DFT results

Formula; Symmetry; Case; Method; Remark; Average DOS within approximately ±0.2 eV of the Fermi level [states/eV per atom]
CoNi2Si6(100) surface; Immm; 5.7-Å-thick slab; r2SCAN; doubtful; 0.491